Simulation summary

IrMg₂RhSn₄ (space group Amm2, no. 38) / r²SCAN / bare conduction-electron plasma energy E_p 4.16 eV / lowest principal unscreened plasma frequency 3.54 eV / lowest plasmon energy 15.52 eV / α_s (opaque sample) 46 % / light transmittance τ_v of a 10 nm layer 22 % / hyperbolic bandwidth 0.00 eV
B₂InIr₂ (space group Fddd, no. 70) / r²SCAN / bare conduction-electron plasma energy E_p 3.58 eV / lowest principal unscreened plasma frequency 3.17 eV / lowest plasmon energy 19.41 eV / α_s (opaque sample) 57 % / light transmittance τ_v of a 10 nm layer 34 % / hyperbolic bandwidth 0.00 eV
Ga₄Ir₃PtSr₂ (space group P4̄m2, no. 115) / r²SCAN / bare conduction-electron plasma energy E_p 3.85 eV / lowest principal unscreened plasma frequency 3.06 eV / lowest plasmon energy 13.48 eV / −Re(ε)/Im(ε) at a wavelength of 633 nm 0.19 / α_s (opaque sample) 39 % / light transmittance τ_v of a 10 nm layer 24 %
Zr2RhGe2 (space group C2/m) / r²SCAN / bare conduction-electron plasma energy E_p 2.90 eV / lowest principal unscreened plasma frequency 2.58 eV / lowest plasmon energy 18.33 eV / α_s (opaque sample) 48 % / light transmittance τ_v of a 10 nm layer 23 % / hyperbolic bandwidth 0.00 eV